First-principles data

r2SCAN+rVV10 predicts that a surface Ir atom (bonded to H and 9 Ir, and to Si of the adsorbate; 1.1 Å below the adsorbate-free surface's top heavy atom; one of 2 alike) beside reacted SiH3(NiPr2) (split into C6H14NSi (on Ir and O), 2 × H (on Ir) and OH (with O from the slab, with no bond to the surface)) on Ir(111), with a quarter layer of O in fcc hollows (2×2) (coverage 0.98 per nm²) (remark: other products may be lower) has an Ir–H bond length of 1.60 Å, a shortest Ir–Ir bond of 2.72 Å, a max. Ir-Ir bond distance of 2.83 Å and an Ir–Si(ads) bond length of 2.41 Å.